DFT results

Formula & Case & Functional & Remark & Impurity segregation energy at the most favourable site with respect to a substitutional lattice site in bulk IrAl (negative = exothermic) [eV] \\
\hline
P substituting for Al at the Σ3 (111)[1$\bar{1}$0] symmetric tilt grain boundary in IrAl with the CsCl structure & solute concentration at the boundary of 1 atom/0.62 nm² & RPBE & not checked against measurements & -1.86 \\